Within r2SCAN-D4//ωB97X-D3(BJ), the gas-phase dissociative ionization e⁻ + Co(CO)2(NO)(py) → Co(CO)2(py)⁺ + NO + 2 e⁻ (py: pyridine) (remark: not checked against measurements) is found to have a thermodynamic energy threshold E_thr at 0 K of 8.64 eV.
the gas-phase dissociative electron attachment e⁻ + SiMe3(hfac) → SiMe2(hfac)⁻ + CH3 (hfac: hexafluoroacetylacetonato) was studied in ωB97M-V//ωB97X-D3(BJ) (remark: not checked against measurements), where its thermodynamic energy threshold E_thr at 0 K equals -0.16 eV.
the gas-phase dissociative ionization e⁻ + TiF(NMe2) → TiF + NMe2⁺ (rearranged) + 2 e⁻ was studied in PBE0-D3(BJ)//ωB97X-D3(BJ) (remark: not checked against measurements), where its thermodynamic energy threshold E_thr at 0 K equals 9.31 eV.
Within r2SCAN-D4//ωB97X-D3(BJ), the gas-phase dissociative electron attachment e⁻ + ZrCl3(NiPr2) → ZrCl3 + NiPr2⁻ (remark: not checked against measurements) is found to have a thermodynamic energy threshold E_thr at 0 K of 3.11 eV.
Within r2SCAN-D4//ωB97X-D3(BJ), the gas-phase dissociative ionization e⁻ + SbH2(OSiMe3) → SbH2⁺ + OSiMe3 + 2 e⁻ (remark: not checked against measurements) is found to have a thermodynamic energy threshold E_thr at 0 K of 12.07 eV.
the gas-phase ion-pair formation e⁻ + GeMe3(NHMe) → GeMe3⁻ + NHMe⁺ (rearranged) + e⁻ was studied in CCSD(T)//ωB97X-D3(BJ) (remark: not checked against measurements), where its thermodynamic energy threshold E_thr at 0 K equals 8.28 eV.
the gas-phase dissociative ionization e⁻ + Nb(iPr)Cl₄ → NbCl₄ + iPr⁺ + 2 e⁻ was studied in ωB97M-V//ωB97X-D3(BJ) (remark: not checked against measurements), where its thermodynamic energy threshold E_thr at 0 K equals 8.57 eV.
gas-phase DEA of Y(tBu)Cl₂ yielding YCl₂⁻ and a neutral tBu radical was studied in CCSD(T)//ωB97X-D3(BJ) (remark: not checked against measurements), where its thermodynamic energy threshold E_thr at 0 K equals 0.95 eV.
Within B2GP-PLYP-D3(BJ)//ωB97X-D3(BJ), the gas-phase dissociative ionization e⁻ + BMe2(acac) → BMe2 + acac⁺ (rearranged) + 2 e⁻ (acac: acetylacetonato) (remark: not checked against measurements) is found to have a thermodynamic energy threshold E_thr at 0 K of 13.96 eV.
the gas-phase dissociative electron attachment e⁻ + MgH(NiPr2) → MgH⁻ + NiPr2 was studied in PBE0-D3(BJ)//ωB97X-D3(BJ) (remark: not checked against measurements), where its thermodynamic energy threshold E_thr at 0 K equals 2.12 eV.
Within ωB97M-V//ωB97X-D3(BJ), the gas-phase dissociative ionization e⁻ + CoCp(C2Me2)(CO) → CoCp(CO)⁺ + MeC≡CMe + 2 e⁻ (C2Me2: 2-butyne) (remark: not checked against measurements; the double hybrid and the other functionals disagree; a ground state's spin is unsure) is found to have a thermodynamic energy threshold E_thr at 0 K of 7.91 eV.
Within CCSD(T)//ωB97X-D3(BJ), the gas-phase dissociative ionization e⁻ + GeCl2(NMe2) → GeCl(NMe2) + Cl⁺ + 2 e⁻ (remark: not checked against measurements) is found to have a thermodynamic energy threshold E_thr at 0 K of 14.79 eV.
Within PBE0-D3(BJ)//ωB97X-D3(BJ), the gas-phase dissociative ionization e⁻ + Zn(NMe2) → Zn + NMe2⁺ (rearranged) + 2 e⁻ (remark: not checked against measurements) is found to have a thermodynamic energy threshold E_thr at 0 K of 6.25 eV.
Within r2SCAN-D4//ωB97X-D3(BJ), the gas-phase dissociative electron attachment e⁻ + Sc(NH2)(NEtMe)2 → Sc(NEtMe)2⁻ + NH2 (remark: not checked against measurements) is found to have a thermodynamic energy threshold E_thr at 0 K of 3.62 eV.
the gas-phase reaction e + OsOF₄ → OsF₄ + O⁺ + 2e was studied in CCSD(T)//ωB97X-D3(BJ) (remark: not checked against measurements; some of this molecule's thresholds have a large triples correction; a ground state's spin is unsure), where its thermodynamic energy threshold E_thr at 0 K equals 18.25 eV.
the gas-phase ion-pair formation e⁻ + Zn(NMe2)2 → Zn(NMe2)⁻ + NMe2⁺ (rearranged) + e⁻ was studied in ωB97M-V//ωB97X-D3(BJ) (remark: not checked against measurements), where its thermodynamic energy threshold E_thr at 0 K equals 7.30 eV.